Simulation summary

Calculations on a 6-atom Ag cluster on TiN(111), with a full layer of F in the places of the next N (lowest heaped or upright form) with r2SCAN+rVV10 (remark: an idealized termination) yield a shortest intracluster Ag–Ag distance of 2.66 Å, a shortest bond length to surface F of 2.80 Å, a total Bader charge of the cluster of 0.22 e, a net spin magnetization of the cluster by Hirshfeld partitioning of 0.0 μ_B and a cluster–support adhesion energy, E<sub>adh</sub> (gas-phase cluster fixed in the adsorbed geometry as reference, positive for binding) of 1.00 eV.